First-principles data

Crystal; System; Method; Remark; Result
bare (111)-oriented rhodium surface; ordered monolayer of the thiol C12H10S (R-SH → RS* + ½ H2, R = biphenyl-4-yl), molecular coverage 3.22 nm⁻², 1 per periodic cell; rev-vdW-DF2; -; "mean number of bonds to the surface 3 per molecule; mean bond length from the molecule's S to the surface's Rh 2.52 Å"
clean rutile TiO2(110) slab; ordered monolayer of the phosphonic acid C12H11O3P (R-PO(OH)2 → RPO3H* + H*, R = biphenyl-4-yl, H* on a surface anion), molecular coverage 5.23 nm⁻², 2 per periodic cell; rev-vdW-DF2; "sensitive to the slab's thickness; not every molecule is bonded to the surface; protons moved, so the layer isn't quite the equation's product"; "mean number of bonds to the surface 1 per molecule; mean bond length from the molecule's O to the surface's Ti 2.08 Å"